At the r²SCAN+rVV10 level, host Zn-O bond close to the interface of an amorphous SiO₂ film on amorphous InGaZnO₄ (0.6 Å into the amorphous SiO2 from interface 1, total charge 0, reaction: Zn-O + HCl → Zn-Cl + H-O) (remark: one path at one site in one model; not checked against measurements) shows a forward barrier of 2.52 eV, a reverse barrier of 0.38 eV and a reaction energy (final less initial state) of 2.13 eV.
According to HISS, a Si dangling bond (backed by two O and one Si) near the interface of SiO2 on Si(001) (model 2) (0.9 Å into the amorphous SiO2 from interface 1, total charge 0, reaction: Si-H → H in one of that atom's back bonds) (remark: one path at one site in one model; the bonds that change differ from those named; a lower spin state wasn't relaxed; the same calculation in HSE06 missed its lab check) has a forward barrier of 2.69 eV and a reverse barrier of 1.41 eV.
According to r²SCAN, a C dangling bond bonded to three Si atoms near the interface between nitrided SiO₂ and the polar faces of 4H-SiC (0.9 Å into the 4H-SiC from interface 2, the C face, (000-1), of 4H-SiC against nitrided SiO2, total charge 0, reaction: C• + H2 → C-H + H) (remark: one path at one site in one model; the same calculation in HSE06 missed its lab check) has a forward barrier of 0.13 eV, a reverse barrier of 0.08 eV and a reaction energy (final less initial state) of 0.05 eV.
According to HSE, a Si dangling bond (backed by two Ge and one O) near the interface of HfO2/SiO2 on Si0.75Ge0.25(001) strained to Si (0.4 Å into the Si0.75Ge0.25 from interface 4, the lower (001) face of Si0.75Ge0.25 against SiO2, total charge 0, reaction: Si-H + HF → Si-F + H2) (remark: one path at one site in one model; the molecule starts bonded to another atom; an end point may not be fully relaxed; not checked against measurements) has a forward barrier of 1.90 eV.
At the HISS level, a Ge DB (Si3≡Ge•) near the relaxed-Si₀.₇₅Ge₀.₂₅(001)/SiO₂ interface (0.5 Å into the Si0.75Ge0.25 from interface 2, total charge +1, reaction: Ge-H + H on an anion → bare Ge + H2) (remark: one path at one site in one model; the same calculation in HSE06 missed its lab check) shows a forward barrier of 0.49 eV, a reverse barrier of 0.14 eV and a reaction energy (final less initial state) of 0.35 eV.
At the HSE level, an O vacancy near the interface of monoclinic-phase HfO₂(001) on an amorphous SiO₂ layer (0.2 Å into the monoclinic HfO2 from interface 1, total charge 0, reaction: the O vacancy + H2 → 2 H on its cations) (remark: one path at one site in one model; not checked against measurements) shows a forward barrier of 0.82 eV, a reverse barrier of 1.70 eV and a reaction energy (final less initial state) of -0.88 eV.
At the r²SCAN+rVV10 level, a gallium dangling bond back-bonded to three nitrogen atoms near the interface of Si₃N₄ on polar GaN faces (0.6 Å into the GaN from interface 1, the Ga face, (0001), of GaN against Si3N4, total charge 0, reaction: Ga-H + HF → Ga-F + H2) (remark: one path at one site in one model; a doubtful saddle; no saddle lies above both ends; not checked against measurements) shows a forward barrier of 0.00 eV and a reverse barrier of 0.88 eV.
At the r²SCAN level, host O atom near the interface of a-HfO₂ on a-In₂O₃ (3.0 Å into the amorphous HfO2 from interface 2, total charge +1, reaction: O-H → H on another O, sought towards the channel's middle) (remark: one path at one site in one model; not checked against measurements) shows a forward barrier of 0.44 eV, a reverse barrier of 0.32 eV and a reaction energy (final less initial state) of 0.13 eV.
According to HISS, a Si dangling bond (backed by three Si, a model of the Pb1 centre) near the interface of Si₄O₅N₂/Si(001) (1.0 Å into the Si from interface 2, total charge 0, reaction: Si-H + H2O → Si-OH + H2) (remark: one path at one site in one model; the bonds that change differ from those named; not checked against measurements) has a forward barrier of 2.07 eV.
According to HISS, a regular O atom near the interface of amorphous HfO2 on amorphous InGa3Zn2O8 (1.4 Å into the amorphous InGa3Zn2O8 from interface 1, total charge +1, reaction: O-H → H on another O, sought towards the channel's middle) (remark: one path at one site in one model; not checked against measurements) has a forward barrier of 0.19 eV.
According to HISS, an O vacancy near the interface of Hf₀.₅Zr₀.₅O₂/SiO₂ on Si(001) (1.1 Å into the amorphous Hf0.5Zr0.5O2 from interface 2, the first interface of SiO2 with Hf0.5Zr0.5O2, total charge +1, reaction: H in the O vacancy → the vacancy + H on a nearby anion) (remark: one path at one site in one model; not checked against measurements) has a forward barrier of 3.23 eV, a reverse barrier of 0.59 eV and a reaction energy (final less initial state) of 2.64 eV.
At the HSE level, an As dangling bond (backed by one As, one Ga and one In) near the interface of Al2O3 on As-terminated In0.5Ga0.5As(001) (1.3 Å into the In0.5Ga0.5As from interface 1, the upper As-terminated (001) face of In0.5Ga0.5As against Al2O3, total charge 0, reaction: As-H + HF → As-F + H2) (remark: one path at one site in one model; an end point may not be fully relaxed; more than one step, with one saddle converged; the path dips below its start; not checked against measurements) shows a forward barrier of 1.50 eV.
According to r²SCAN, Ge dangling bond back-bonded to two Ge and one O near the GeO₂/Ge(001) interface (0.9 Å into the Ge from interface 1, total charge +1, reaction: Ge-H + H in a bond of the channel → bare Ge + H2) (remark: one path at one site in one model; more than one step, with one saddle converged; not checked against measurements) has a forward barrier of 1.24 eV and a reverse barrier of 1.18 eV.
At the r²SCAN level, oxygen vacancy (V_O) in the vicinity of the Al₂O₃/Al₀.₂₅Ga₀.₇₅N(0001) interface (2.7 Å into the amorphous Al2O3 from interface 1, the Ga face, (0001), of Al0.25Ga0.75N against Al2O3, total charge +1, reaction: H in the O vacancy → the vacancy + H on a nearby anion) (remark: one path at one site in one model; not checked against measurements) shows a forward barrier of 2.40 eV, a reverse barrier of 0.21 eV and a reaction energy (final less initial state) of 2.20 eV.
At the HISS level, V_O near the a-Al₂O₃/a-InGaZn₄O₇ interface (0.7 Å into the amorphous Al2O3 from interface 1, total charge +1, reaction: H in the O vacancy → the vacancy + H on a nearby anion) (remark: one path at one site in one model; not checked against measurements) shows a forward barrier of 2.03 eV.
At the HISS level, V_O near the a-HfO₂/a-InGaZnO₄ interface (2.4 Å into the amorphous InGaZnO4 from interface 1, total charge +2, reaction: H in the O vacancy + H on a nearby anion → the vacancy + H2) (remark: one path at one site in one model; not checked against measurements) shows a forward barrier of 1.07 eV, a reverse barrier of 0.52 eV and a reaction energy (final less initial state) of 0.54 eV.
At the r²SCAN level, oxygen vacancy (V_O) in the vicinity of the Al₂O₃/GaN(0001) interface (1.1 Å into the amorphous Al2O3 from interface 2, the N face, (000-1), of GaN against Al2O3, total charge 0, reaction: among the atoms of the O vacancy + H2, a step that breaks O-Al, Al-O, Al-Al, Al-H and O-H and forms Al-O, Al-H, Al-H, Al-O, Al-H, Al-O and Al-H) (remark: one path at one site in one model; a more direct path may be much lower; the start differs between HSE06 and r2SCAN; not checked against measurements) shows a forward barrier of 0.32 eV.
According to RPBE, an O vacancy near the interface of HfO2/SiO2 on Si(001) (2.6 Å into the amorphous SiO2 from interface 1, the upper (001) face of Si against SiO2, total charge 0, reaction: among the atoms of Si-Si + HF, a step that breaks F-H and forms Hf-O, O-Hf, Si-H and Si-F) (remark: one path at one site in one model; a more direct path may be much lower; the reactants have a lower arrangement; not checked against measurements) has a forward barrier of 0.66 eV.
At the RPBE level, V_O near the a-Al₂O₃/a-In₃GaZn₂O₈ interface (1.3 Å into the amorphous In3GaZn2O8 from interface 1, total charge 0, reaction: the O vacancy + H2 → 2 H on its cations) (remark: one path at one site in one model; not checked against measurements) shows a forward barrier of 0.67 eV, a reverse barrier of 1.03 eV and a reaction energy (final less initial state) of -0.37 eV.
At the HISS level, V_O near the a-HfO₂/a-InGaZn₄O₇ interface (6.6 Å into the amorphous InGaZn4O7 from interface 2, total charge 0, reaction: the O vacancy + H2 → 2 H on its cations) (remark: one path at one site in one model; not checked against measurements) shows a forward barrier of 0.88 eV, a reverse barrier of 1.66 eV and a reaction energy (final less initial state) of -0.78 eV.
According to r²SCAN, V_O near the a-Al₂O₃/β-Ga₂O₃(2̄01) interface (1.1 Å into the β-Ga2O3 from interface 1, total charge +2, reaction: H in the O vacancy + H on a nearby anion → the vacancy + H2) (remark: one path at one site in one model; the reactants have a lower arrangement; not checked against measurements) has a forward barrier of 0.40 eV and a reaction energy (final less initial state) of 0.18 eV.
According to r²SCAN, an N dangling bond (backed by two Si) near the interface of Si3N4 on Si(001) (1.6 Å into the amorphous Si3N4 from interface 1, total charge +1, reaction: N-H + H in a bond of the channel → bare N + H2) (remark: one path at one site in one model; not checked against measurements) has a forward barrier of 2.54 eV, a reverse barrier of 1.21 eV and a reaction energy (final less initial state) of 1.33 eV.
At the r²SCAN+rVV10 level, an O vacancy near the interface of amorphous Al2O3 on amorphous InGaZnO4 (2.4 Å into the amorphous InGaZnO4 from interface 1, total charge 0, reaction: the O vacancy + H2 → 2 H on its cations) (remark: one path at one site in one model; the H2 is bound to the site; may include a change elsewhere in the stack; the start is hardly a minimum; the reactants have a lower arrangement; not checked against measurements) shows a forward barrier of 0.01 eV and a reaction energy (final less initial state) of -1.51 eV.
According to HSE06+D3(BJ), a regular Hf-O bond near the interface of amorphous HfO2 on monolayer MoS2 (2.1 Å into the amorphous HfO2 from interface 1, total charge 0, reaction: Hf-O + H2 → Hf-H + H-O) (remark: one path at one site in one model; not checked against measurements) has a forward barrier of 0.65 eV, a reverse barrier of 0.24 eV and a reaction energy (final less initial state) of 0.41 eV.